Calculated properties

Crystal	Case	Functional	Remark	Pair potential V(r) at r = 2.4 Å [eV]	Pair potential V(r) at r = 2.6 Å [eV]	Pair potential V(r) at r = 2.8 Å [eV]	Pair potential V(r) at r = 3 Å [eV]
pair of neutral Be and Rb atoms in vacuum	lowest electronic state found, relative to the separate atoms	scalar-relativistic CCSD(T)	not checked against measurements	1.195	0.763	0.379	0.151